According to transition-state theory on PBEsol, a lone cobalt adatom on a pseudomorphic Ni monolayer film on Ru(0001) (remark: not checked against measurements; it's partly embedded in the top layer; the added element's arrangement is assumed) has a per-path rate constant for hopping in the lowest-barrier direction at 25 °C of 2.4e+06 s⁻¹, a per-path rate constant for hopping in the lowest-barrier direction at 100 °C of 4.4e+07 s⁻¹, a per-path rate constant for hopping in the lowest-barrier direction at 250 °C of 1.2e+09 s⁻¹ and a per-path rate constant for hopping in the lowest-barrier direction at 400 °C of 7.8e+09 s⁻¹.
At the ωB97M-V//ωB97X-D3(BJ) level, the gas-phase dissociation Hf(NMe2)3(OiPr) → Hf(NMe2)3 + OiPr (remark: not checked against measurements) shows a bond dissociation energy (BDE) at 0 K of 5.42 eV.
According to ωB97M-V//ωB97X-D3(BJ), the gas-phase dissociative ionization e⁻ + Fe(CO)(NO)2 → Fe(NO)2 + CO⁺ + 2 e⁻ (remark: not checked against measurements; spin-contaminated) has a 0 K thermochemical threshold energy of 15.06 eV.
According to r2SCAN+rVV10, a shorted capacitor of polar (Pca21) HfO2 (001) between SrO-ended SrVO3(001) electrodes (8 cation planes thick, cubic perovskite SrVO3 strained to fit the film, abrupt single-domain model, polarization counted from cubic fluorite, planes counted from the interface that the polarization points away from) (remark: not checked against measurements; the electrode is strained by up to 7.2%) has a LDOS at E_F (cation plane 7) of 0.00022 per eV per cation and a LDOS at E_F (cation plane 8) of 0.0082 per eV per cation.